Computed values

We ran r2SCAN+rVV10 on a (001) superlattice of perovskite SrTiO3 and BaZrO3 (3 and 1 cation planes in turn, stress-free, space group Pc) (remark: not checked against measurements) and found that its fractional contribution of oxygen to the valence band edge is 0.98, its relative contribution of Ti orbitals to the CB edge is 0.88 and its relative contribution of O orbitals to the CB edge is 0.10.
We ran LAK on r2SCAN geometries on crystalline silicon (Fd-3m) with 2.3×10²⁰ cm⁻³ of aluminum impurities occupying 0.463% of the lattice sites (regularly spaced neutral dopants, constrained to the pristine r2SCAN cell, no SO coupling) (remark: the same calculation in HSE06 missed its lab check) and found that its calculated dopant-induced band-gap change ΔEg between host-derived band edges is -0.039 eV.
We ran transition-state theory on ωB97M-V//r2SCAN+rVV10 on the reaction N-H* + Hf(NMe2)4 → N-Hf(NMe2)3* + HNMe2 (Hf(NMe2)4 = tetrakis(dimethylamido)hafnium) at a full inhibitor layer of 2,2,6,6-tetramethyl-3,5-heptanedione (enol) (bound by Hthd + NH2* → C11H19O2* + NH3; 1.7 per nm²), less one molecule per cell, on NH2/NH-terminated amorphous Si3N4 (4.3 NH2/nm², 4.3 NH/nm²) (in-plane cell area 1.16 nm², pressure of the gas 10 Pa) (remark: not checked against measurements; its edge-sharing tetrahedra may be unusually reactive; one patch of a glass that a learned potential made; the reference layer relaxed to a lower form; the slab has a lower form; with estimated vibrations) and found that its activation energy of the reaction from the adsorbed state, from the local Arrhenius slope at 250 °C is 0.98 eV, its log10 of the rate constant from the adsorbed state in s⁻¹ at 250 °C is -2.1, its log10 of the backward rate constant (s⁻¹) at 250 °C is 2.3 and its log10 of the reactive sticking coefficient at 250 °C is -10.9.
When rutile TiO2 with 1 Ti replaced by Al and 1 by Ta in a supercell of 8 formula units (most energetically favorable configuration examined, (101) film epitaxially constrained to the IrO2 lattice, symmetry P1, ideal rutile parent-cell axes) is calculated with LDA (remark: not checked against measurements; for one orientation of the dopants; undoped rutile TiO2 comes out much too soft; includes local shifts around the defects), the average a-axis polar displacement of titanium atoms is 0.016 angstrom, the mean Ti polar displacement along the b axis is 0.015 angstrom, the mean polar off-centring of titanium along the c axis is 0.033 angstrom and the ionic polarisation (point-charge model, formal valences) is 6.7 μC/cm².
When one HCl molecule in hydrogenated amorphous silicon carbonitride (a-SiCN:H, 39 at.% H, Si36N22C28H54 cell) (bottleneck of one cell, d(center–nearest atom) = 0.98 Å in the unperturbed host, guest–host d_min = 2.05 Å for H···H) is calculated with PBE0-D3(BJ) on r2SCAN+rVV10 geometries (remark: not checked against measurements; the glass is a bond-switching model; for the intact gas, which may also react with the glass; the gas reacts beyond the saddle), the permeation energy barrier ΔE_perm (top of the easiest pathway through the glass, with the free gas as zero) is 1.58 eV and the bottleneck energy of the easiest diffusion path through the glass, relative to the most stable site is 2.05 eV.
When a rutile-type TiO2–ZrO2 superlattice with (110) interfaces (repeated bilayers of 1 and 3 cation planes, free of stress, Pm symmetry, axes follow the ideal rutile cell, labeled so that a ≤ b) is calculated with LDA (remark: the same calculation in PBEsol on the r2SCAN+rVV10 structure missed its lab check), the clamped-ion permittivity ε∞,a is 5.24, the optical dielectric constant along the b axis is 5.24 and the ε∞ along c is 5.82.
When the reaction SiF4(g) → SiF3* + F* (dissociative adsorption) at the two atoms of one dimer (bare Si and bare Si) on (2×1)-reconstructed Si(001) slab with the remaining surface sites capped by Cl atoms (lateral cell size 2.36 nm²) is calculated with transition-state theory on rev-vdW-DF2//r2SCAN+rVV10 (remark: r2SCAN+rVV10 missed its lab check on barriers), the log10 reaction rate (s⁻¹ per free site, from the gas, 1 Torr, 400 °C) is 0.3, the log10 reaction rate (s⁻¹ per free site, from the gas, 1 Torr, 600 °C) is 0.7, the log10 reaction rate (s⁻¹ per free site, from the gas, 1 Torr, 800 °C) is 1.0, the log10 reaction rate (s⁻¹ per free site, from the gas, 1 Torr, 1000 °C) is 1.2, the log10 k for the surface reaction of the adsorbed reactant (k in s⁻¹, 400 °C) is 8.1 and the log10 k for the surface reaction of the adsorbed reactant (k in s⁻¹, 600 °C) is 8.9.
When polar orthorhombic (Pca21) ZrO2 with S on 3.12% of the anion sites (fully relaxed Zr32O62S2 supercell) is calculated with r2SCAN+rVV10 (remark: not checked against measurements), the one third of the trace of the optical dielectric tensor is 5.29.